Computed values

OH/H-terminated Si(100)-(2×1) (one of each per dimer, all OH on the same side of the row) after replacement of 2.5 OH per nm² by Cl, recoil ejection of Cl from the surface, Cl bonded to 1 surface Si atom and 0.16 Å lower than the highest atom, initial velocity along the outward normal, 1.18 nm² supercell, T = 0 K / PBEsol on r2SCAN geometries (remark: the same calculation in r2SCAN missed its lab check on differences between elements' cohesive energies) / energy to remove a neutral Cl atom to infinity without relaxation 4.38 eV